Computed values

According to LDA, t-ZrO2 (space group P42/nmc) with 6.25% Ce placed in adjacent cation planes in turn, the planes perpendicular to b of the polar phase (relaxed lattice, Zr30Ce2O64 simulation cell) has a pseudocubic short-axis length of 5.053 Å, an intermediate pseudocubic lattice constant of 5.054 Å and a longest pseudocubic axis of 5.125 Å.
According to PBEsol, antipolar Pbca-HfO2 with 3.12% of the host cations replaced by lutetium and 3.12% by tantalum (stress-free, Hf30LuTaO64 SQS supercell, one configuration) (remark: not checked against measurements) has a pseudocubic short-axis length of 4.993 Å, an intermediate pseudocubic lattice constant of 5.048 Å and a longest pseudocubic axis of 5.219 Å.